Simulation summary

- wurtzite InN [P63mc], Sb on In's site, charge +2, no free-carrier scattering, 1e20 defects/cm³: HSE06 (partly with r2SCAN force constants) + T-matrix and Boltzmann transport (remark: the same calculation in r2SCAN missed its lab check on dopants that give free carriers; the defect's scattering is probably a little low) lattice thermal conductivity at 300 K (perpendicular to c) 85.2 W/(m K), lattice thermal conductivity at 300 K (along c) 88.1 W/(m K)
- copper dialuminide [I4/mcm], Rh solute, element-rich limits at μ<sub>i</sub> = μ<sub>i</sub>(pure element) or where a vacancy formation energy reaches zero, other compounds neglected: PBEsol on r2SCAN geometries (remark: the same calculation in r2SCAN missed its lab check; this route is in doubt) equilibrium activation energy of diffusion by Al vacancies, from its most stable site (Cu-rich) 2.75 eV, equilibrium activation energy of diffusion by Al vacancies, from its most stable site (Al-rich) 3.80 eV